Simulation summary

r²SCAN gives the (14-50) surface of rhombohedral O6 Sc1 Y3 [No. 148] (top layer O, then Y3O5) a shift of the outer O atoms toward the vacuum, relative to the slab midplane of -0.09 angstrom.
r²SCAN predicts that the (001) surface of monoclinic Ba1 O9 Te1 W2 [No. 4] (top layer Ba, then O, from the bulk band edges) has an ionization potential (IP) of 5.9 eV.